crystal  symmetry  theory  result
tetragonal magnesium arsenide MgAs2  I4122, tetragonal  r²SCAN-L  volume 24.0 Å³ per atom
rhombohedral Cd2Hg3S2Te3  R3m, rhombohedral  PET-OMAD-S+D3(BJ) (machine-learned potential)  shear modulus (Hill average) 11.69 GPa; Young's modulus (Hill average) 32.53 GPa; elastic constant C11 70.18 GPa; elastic constant C12 40.09 GPa; elastic constant C13 37.75 GPa; elastic constant C33 79.30 GPa